Calculated properties

Si0.5Ge0.5(100)-(2×1) slab whose dimer atoms each carry one Cl, surface Ge atom (bonded to Cl, 2 Ge and Si; 2.0 Å below the surface's top heavy atom) / r2SCAN ΔSCF on r2SCAN+rVV10 geometries (remark: one random arrangement of the alloy; a 3p hole stands in for the 3d one) / germanium 3d5/2 ionisation energy referred to the vacuum level and calibrated against one measured line 35.53 eV / Ge 3d5/2 core-level shift with respect to the substrate line 0.54 eV / initial-state contribution to the Ge 3d5/2 core-level shift relative to the substrate peak 0.37 eV / ΔBE_final(Ge 3d5/2) vs. substrate peak 0.17 eV
pristine p(2×2)-reconstructed Ge(100) with buckled dimers, surface Ge atom (bonded to 3 Ge, and to In of the adsorbate; 0.3 Å below the adsorbate-free surface's top heavy atom) beside reacted InMe3 (split into C2H6In (on Ge) and CH3 (on Ge)), coverage 0.78 per nm² / HSE06 ΔSCF on r2SCAN+rVV10 geometries (remark: its lab check passed, but had no case like this; a 3p hole stands in for the 3d one; other products may be lower) / binding energy Eb of the germanium 3d5/2 level with respect to the vacuum level of the surface without adsorbates (calibrated to one measured line) 33.69 eV / Ge 3d5/2 core-level shift with respect to the substrate line -0.13 eV